r²SCAN run on Cd6AuScZrTi7O24 in R3 finished: formation energy from the elements = -2.6 eV/atom